Calculations on AlGa2P3 (space group Cc) with GFN1-xTB (tight binding) yield a lowest zone-center optical phonon frequency (negative if imaginary) of 75.30 cm⁻¹.
Calculations on NaTiAs (sodium titanium arsenide) (space group P4/nmm, #129) with r2SCAN yield a lowest zone-center optical phonon frequency (negative if imaginary) of 123.7 cm⁻¹.
With rigid-ion Morse (force field), we obtain for BaCaZr2O6 (barium calcium zirconium oxide) (space group Amm2, #38) a lowest zone-center optical phonon frequency (negative if imaginary) of -67.90 cm⁻¹.
With PBE, we obtain for GeSi5C5Sn (space group R3, #146) a lowest zone-center optical phonon frequency (negative if imaginary) of 139.7 cm⁻¹, an average high-frequency dielectric constant of 9.393, a static refractive index n(0) averaged over directions of 3.065 and a double refraction (ne − no) of 0.041.
Calculations on NbMoS4 (niobium molybdenum sulfide) (space group Cm, #8) with rev-vdW-DF2 yield a lowest zone-center optical phonon frequency (negative if imaginary) of 146.1 cm⁻¹.
With GFN1-xTB (tight binding), we obtain for TaNb3Se8 (tantalum niobium selenide) (space group P2/m, #10) a lowest zone-center optical phonon frequency (negative if imaginary) of -56.37 cm⁻¹.
Calculations on Ge2ZrTiO6 (space group I4mm, #107) with PBE (remark: doubtful: it relaxed to a cell whose proportions differ from the given one's by over 8%) yield a lowest zone-center optical phonon frequency (negative if imaginary) of -168.0 cm⁻¹.
With PET-OMat-S (machine-learned potential), we obtain for FePt2Co intermetallic (space group P4/mmm, #123) a lowest zone-center optical phonon frequency (negative if imaginary) of 107.1 cm⁻¹.